First-principles data

Q: What does HSE06 hybrid DFT give for a bismuth–arsenic defect pair (Bi_Ge–As_Ge) in diamond-cubic Ge (net spin 1 μB at charge +1 and 0 μB at charge 0) (remark: one charge is never the lowest (negative U); it has rearranged away from the named sites; the carrier changes its orbital on the way; one vibration describes it poorly; such barriers missed their lab check, and real ones can be far lower)?
A: The classical capture barrier from the configuration-coordinate curves (hole capture at charge 0) is 0.13 eV.

Q: What does r2SCAN meta-GGA give for a vacancy of Al in rhombohedral LaAlO3 (R-3c) (net spin 1 μB at charge 0 and 0 μB at charge -1) (remark: the same atoms are lower as another defect; one charge is never the lowest (negative U); the spin is unsure; such barriers missed their lab check, and real ones can be far lower)?
A: The classical capture barrier from the configuration-coordinate curves (electron capture at charge 0) is 2.12 eV.

Q: What does DD-r2SCAN give for Al on Ga's site next to Zn on Ga's site in wurtzite GaN (P63mc) (net spin 1 μB at charge 0 and 0 μB at charge -1) (remark: such barriers missed their lab check, and real ones can be far lower)?
A: The classical capture barrier from the configuration-coordinate curves (electron capture at charge 0) is 1.42 eV.

Task: estimate the DD-r2SCAN result for a nitrogen-on-oxygen substitution in baddeleyite (ZrO2) (on the O site with 3 Zr neighbours at a mean 2.09 Å, net spin 0 μB at charge +1 and 1 μB at charge 0) (remark: one charge is never the lowest (negative U); a lower electronic state was found; one vibration describes it poorly; the host also self-traps holes; such barriers missed their lab check, and real ones can be far lower).
Answer: classical capture barrier from the configuration-coordinate curves (hole capture at charge 0) 0.06 eV